| Formula | Space group | Theory | Result |
|---|---|---|---|
| Al1 Fe1 Hf1 | Imma | r2SCAN | log moment slope with log volume 1.45; hydrostatic bulk modulus 135 GPa |
| La3CmO4Cl4 | Pmm2 | r2SCAN | mean Bader basin volume (La) 18.9 Å³; mean Bader basin volume (Cm) 18.1 Å³; mean Bader basin volume (O) 12.6 Å³; mean Bader basin volume (Cl) 26.4 Å³ |
| Ac3 Ag1 Hg2 | Cmmm | r2SCAN | resistivity times mean free path along worst axis 23.4 ×10⁻¹⁶ Ω m² |
| Na3 Np1 Se6 Y2 | C2/m | r²SCAN+rVV10 | volume 26 Å³/atom |
| CoNi | Pmma | r²SCAN + spin-orbit coupling | orbital moments (spins along c, Co) 0.070 μB; orbital moments (spins along c, Ni) 0.040 μB; orbital moments (spins along a, Co) 0.066 μB; orbital moments (spins along a, Ni) 0.040 μB |
| CdInPuCl6 | P-31c | r²SCAN+rVV10 | site moments (Pu) 4.71 μB |
| Ir4 O15 Sr7 | P21 | r2SCAN | mean electron mass 1.70 m_e |
| Be13 Tm1 | Fm-3c | r2SCAN | mean Bader basin volume (Tm) 14.8 Å³; mean Bader basin volume (Be) 8.9 Å³ |
| Cu4 Ge2 Ni3 | P-62m | r2SCAN | unscreened plasma energy of free electrons 4.10 eV; least unscreened plasma energy over polarisations 3.98 eV; lowest plasmon 15.69 eV; plasmonic quality −ε1/ε2 at 633 nm 0.41; sunlight absorbed by an opaque piece 38 %; daylight through a 10 nm film 30 % |
| Al4 La3 Pd2 | C2/m | r2SCAN | states at the Fermi level per eV per atom of its element (La 5d) 0.95; states at the Fermi level per eV per atom of its element (La 4f) 0.093; states at the Fermi level per eV per atom of its element (Pd 4d) 0.24; states at the Fermi level per eV per atom of its element (Al 3p) 0.54 |
| Ag1 Cs1 S1 | Cmcm | r²SCAN+rVV10 shifted to the HSE06 gap | onset of direct absorption at 1 per μm 3.53 eV; calculated onset above band gap 0.58 eV; onset of direct absorption at 10 per μm 3.88 eV; direct absorption at 589 nm 0.00 per μm; efficiency of an ideal solar cell 0.5 μm thick by direct absorption 1.1 % |
| CuNiS2 | Pmn21 | r2SCAN | absorption of a small sphere in water (400 to 700 nm) 32 μm²/μm³; absorption of a small sphere in water (700 to 1350 nm) 4.9 μm²/μm³ |